Simulation summary

Formula & Symmetry & Case & Functional & Formation energy [eV per atom] & measured \\
\hline
triclinic Ba3O6Sb2 & No. 2 & - & r²SCAN & -2.4 & - \\
tetragonal Ba3O7V2 & No. 139 & - & r2SCAN+U & -2.9 & - \\
orthorhombic FeO4RhZn & No. 74 & - & r2SCAN+U & -1.5 & - \\
MgSnN2 & Pmc21 & - & r²SCAN & -0.5 & - \\
monoclinic GaO3Si & No. 15 & without spin polarization & r²SCAN & -2.3 & - \\
rhombohedral HfN2Y & No. 166 & - & r²SCAN & -2.0 & - \\
orthorhombic silicon disulfide & No. 72 & - & r2SCAN+rVV10 & -0.7 & formation enthalpy -250.6 kJ/mol (298 K) \\
Sr4Hf3O10 & I4/mmm & - & r²SCAN & -3.6 & - \\
tetragonal Mg2Tc & No. 129 & - & r²SCAN & 0.0 & - \\
tetragonal O8Rb2V3 & No. 100 & - & r2SCAN+U & -2.5 & - \\
orthorhombic RbAsO2 (rubidium metaarsenite) & No. 57 & - & r2SCAN+rVV10 & -1.7 & - \\
tetragonal Ni4O12P3 & No. 122 & - & r2SCAN+U+rVV10 & -1.9 & - \\
monoclinic LaMnO6SbSr & No. 4 & - & r²SCAN & -2.6 & - \\
orthorhombic IrSiTi & No. 62 & - & r²SCAN & -1.1 & - \\
hexagonal Nb4NiS8 & No. 194 & - & r2SCAN+rVV10 & -1.2 & - \\
trigonal CF2N2Sr2 & No. 164 & - & r2SCAN+rVV10 & -2.4 & - \\